Calculated properties

At the HSE06 hybrid DFT level, Ag₂ZnSiO₄ in Pc (-3% equibiaxial strain in (001)) shows a distance from oxygen to the furthest atom in its first coordination sphere of 1.636 Å and an ε⊥ (normal to the (001) plane) of 3.854 %.